compound; symmetry; case; functional; result
CrMn₂I₆; C2/m, no. 12; -; r2SCAN+rVV10; "d_min(Mn–first shell) 2.888 Å; d_max from Mn to its first coordination shell 2.932 Å"
Au2CuPO4; P1; on the lattice of Au2CuAsO4; PBEsol; average electron effective mass 0.99 m_e
Ru₄CoNi₃; Imm2, no. 44; -; PBEsol; net magnetic moment μ 0.14 μ_B/atom
RhPt₅Ni₄; P4/mmm, no. 123; -; HSE06; mean atomic volume 13.8 A^3/atom
Ca₂BiInS₅; Cmc2₁, no. 36; at 6 gigapascals; HSE06; mean atomic volume 21.3 A^3/atom
Fe₇Pt₂Pd₅; P4/mmm, no. 123; constrained to the Fe₇Pt₂Ni₅ lattice; r2SCAN; "mean density of states in a window of roughly ±0.4 eV centred on E_F 0.496 states/eV per atom; near-E_F spin polarization -50.86 %; max. atomic spin moment m_s 2.991 μB"
Rb₂CoF₆; Fm3̄m, no. 225; -2.4% [001] uniaxial strain; MACE-MPA-0 (machine-learned potential); "energy difference ΔE with respect to the unstrained lattice 1.081 meV per atom; applied uniaxial stress (σ > 0 for tension) -0.719 GPa"
Mg₆SnSiNF; F4̄3m, no. 216; -; HSE06; minimum optical phonon frequency ω_min at the Γ point (imaginary modes negative) -62.99 cm^-1